Computed values

We ran ωB97X-D3(BJ) on the gas-phase reaction Hf(CH3O)(MeCp)2(CH3) + cyclo[CH2SiH2CH2SiH2] → Hf(CH2SiH2CH2SiH2(cyclo[CHCHCHCHC(CH3)]))(CH3O)(MeCp)(CH3) (second reactant: a molecular model of a carbosilane ring of two Si; surface modeled: a low-k organosilicate) and found that its reacting Hf-C bond length in reactant 1 is 2.50 Å, its MBO(Hf–C) for the reacting bond in the first reactant is 1.63, its Hirshfeld atomic charge on hafnium in reactant 1 is 0.56 e, its d(Si–C) of the reacting bond in the second reactant is 1.89 Å, its Si–C Mayer bond order in the second reactant (reacting bond) is 1.03 and its Si Hirshfeld charge (reaction site, second reactant) is 0.34 e.